Task: estimate the optB88-vdW result for Ba2RuTlO6 (space group Fm-3m) (remark: not the ground state).
Answer: maximum atom-resolved spin moment 1.784 μ_B

Task: estimate the PBEsol result for WGe<sub>2</sub> (space group #139).
Answer: volume 15 Å^3/atom

In the lab, HgS (P3221) shows a = 4.14, c = 9.49 Å (cinnabar) and a density of 8.1 g/cm³ (cinnabar).
Task: estimate the HSE06+D3 result for cinnabar (HgS).
Answer: a-axis length 4.280 angstrom, lattice constant c 9.618 angstrom, density 7.596 g/cm3, mean nearest-neighbor separation 2.366 angstrom, smallest first-neighbour distance of sulfur 2.366 angstrom and longest center-to-vertex distance in the S coordination polyhedron 2.366 angstrom

Q: What does HSE06 give for ThCaRbCsSe₄ (space group P2/m) (remark: doubtful: it includes the strain energy of another functional's geometry)?
A: The mixing enthalpy with respect to P2/m Rb<sub>2</sub>CaThSe<sub>4</sub> and P2/m Cs<sub>2</sub>CaThSe<sub>4</sub> is -0.644 meV per atom.

Task: estimate the r²SCAN result for Nb<sub>2</sub>Mo<sub>3</sub> (space group #139).
Answer: electronic DOS in a window of about ±0.2 eV centered on the Fermi energy 0.526 states/eV per atom, unscreened plasma energy averaged over polarisation directions 7.159 eV, Drude plasma frequency for light polarized in the basal plane 7.419 eV, intraband plasma energy for polarisation parallel to the c axis 6.608 eV, (ρλ)_avg over directions 8.136 10⁻¹⁶ Ω m² and in-plane ρ<sub>0</sub> × λ (⊥ c) 7.597 10⁻¹⁶ Ω m²

Task: estimate the r²SCAN+D3(BJ)-ATM result for ordered In<sub>0.5</sub>Ga<sub>0.5</sub>As<sub>0.5</sub>P<sub>0.5</sub> (space group #115) (-0.75% strain applied along the [001] axis).
Answer: elastic strain energy 0.309 meV per atom and uniaxial stress (+ tensile, − compressive) -0.549 GPa

Q: What does r²SCAN+SOC give for AuCuGa<sub>2</sub>Te<sub>3</sub>Se (space group #8)?
A: The calculated band gap E<sub>g</sub> is 0.0 eV.

Q: What does LAK give for TiMnRhGe (space group #216) ((001) biaxial strain, ε = -1.6%)?
A: The calculated minimum direct band gap is 0.696 eV.

Task: estimate the HSE06 result for Ni<sub>5</sub>AgSn<sub>2</sub> (space group #38).
Answer: calculated band gap E<sub>g</sub> 0.0 eV

Q: What does PBEsol give for Al<sub>2</sub>In<sub>2</sub>N<sub>2</sub>PAs (space group #1)?
A: The highest zone-center phonon frequency of the computed cell is 674.4 cm⁻¹ and the mixing enthalpy with respect to I-4 In<sub>4</sub>N<sub>2</sub>PAs and I-4 Al<sub>4</sub>N<sub>2</sub>PAs is -12.37 meV per atom.

Q: What does PET-MAD-S 1.6 (machine-learned potential) give for ordered Mg<sub>0.4</sub>Cd<sub>0.2</sub>Zn<sub>0.4</sub>Te (space group #119)?
A: The Voigt–Reuss–Hill shear modulus is 16.99 GPa, the Hill-averaged Young's modulus is 44.64 GPa, the second-order elastic constant C<sub>11</sub> is 67.28 GPa, the second-order elastic constant C<sub>12</sub> is 18.89 GPa, the second-order elastic constant C<sub>13</sub> is 32.74 GPa and the second-order elastic constant C<sub>33</sub> is 56.61 GPa.

Task: estimate the PBEsol result for Ta<sub>5</sub>Zr (space group #65).
Answer: lowest Γ-point phonon frequency excluding acoustic modes (imaginary reported as negative) 58.19 cm⁻¹

Task: estimate the r²SCAN result for ordered MgS<sub>0.5</sub>Se<sub>0.5</sub> (space group #122) ((001) biaxial strain, ε = -3%).
Answer: elastic strain energy 7.821 meV per atom and mean in-plane stress σ<sub>∥</sub> (positive = tensile) -1.769 GPa

Task: estimate the PBEsol result for Ag<sub>2</sub>PbCdCl<sub>6</sub> (space group #146).
Answer: calculated band gap E<sub>g</sub> 2.4 eV

Task: estimate the rVV10 result for ordered Hf<sub>0.5</sub>Zr<sub>0.5</sub>SeTe (space group #187).
Answer: second-order elastic constant C<sub>44</sub> 4.09 GPa and Poisson's ratio ν<sub>H</sub> in the Hill approximation 0.345

Q: What does HSE06 give for TiVW2 (space group Cmmm) (remark: without LO-TO splitting)?
A: The ω<sub>max</sub>(Γ) is 256 cm⁻¹.

Q: What does r²SCAN+rVV10 give for ordered MoS<sub>0.25</sub>Te<sub>1.75</sub> (space group #156) (-2% strain applied along the [0001] axis)?
A: The volume is 24 Å^3/atom.

Task: estimate the r²SCAN result for SrSb<sub>3</sub> (space group #12).
Answer: electronic DOS in a window of about ±0.4 eV centered on the Fermi energy 0.151 states/eV per atom

Task: estimate the SG4 result for BaSr<sub>2</sub>SiO<sub>5</sub> (space group #69) (remark: doubtful).
Answer: harmonic mean of the directional hole effective masses 1.064 m_e

Task: estimate the rVV10 result for V2SSeTe2 (space group R3m).
Answer: calculated band gap E<sub>g</sub> 0.0 eV

Task: estimate the r²SCAN+D4 result for KNa<sub>2</sub>Hg<sub>3</sub>SbP (space group #160).
Answer: calculated band gap E<sub>g</sub> 0.0 eV

Q: What does PET-OMat-S (machine-learned potential) give for Mo2Si3C5 (space group R3m) (-1% biaxial strain in the (0001) plane)?
A: The elastic strain energy is 3.099 meV per atom and the mean in-plane stress σ<sub>∥</sub> (positive = tensile) is -4.322 GPa.

Q: What does r²SCAN give for MgCdHgSe3 (space group Imm2)?
A: The electron effective mass is 0.11 m_e.

Task: estimate the rigid-ion Morse (force field) result for Ni<sub>2</sub>SiO<sub>4</sub> (space group #227) (+3% (111) biaxial strain, out-of-plane dimension fixed).
Answer: lowest Γ-point phonon frequency excluding acoustic modes (imaginary reported as negative) 126.7 cm⁻¹